FrScO2 in I-42d / HSE06 / CBM effective mass 0.32 mₑ
K3SbS2Se2 in Fmm2 / WC / hole effective mass (harmonic mean over directions) 1.272 mₑ